WPt [Pmma] / rev-vdW-DF2 / DOS near E$_{F}$ (about ±0.4 eV) 0.619 states/eV per atom
NbMo$_{3}$ [Immm] / AM05 / DOS near E$_{F}$ (about ±0.4 eV) 0.554 states/eV per atom